Simulation summary

PbF2 (Fm-3m) by r2SCAN meta-GGA → electronic part of the relative permittivity at the r²SCAN level 3.19 [experimental value: electronic permittivity = 2.9 (fluorite, approximate value)]